PtSnTa2Se8 (space group P3m1)
functional: r2SCAN+D3(BJ)
a-axis lattice constant: 3.635 Å
lattice constant c: 24.31 Å

Sc7NiBr12 (space group R-3), neutral Br vacancy (site 2 of 2), 40-atom cell
functional: DFT (r2SCAN)
highest spin magnetic moment among all atomic sites: 0.717 μ_B